Calculated properties

formula, system, functional, remark, ν̃_harm [cm⁻¹]
amorphous SiO₂ with a surface OH density of 4.1 nm⁻², "band of the bend of OH bonded to Si (mixed with the motion of the slab's own bonds; the 3rd highest in wavenumber of 3 such; one mode per cell) at the reacting site before the step O-H* + Hf(NEtMe)4 → O-Hf(NEtMe)3* + HNEtMe, 1.5 nm² cell", r2SCAN+rVV10, "such values missed their lab check in r2SCAN+rVV10; one small patch, and a learned potential made the glass; less sure, as it couples to atoms that were held", 832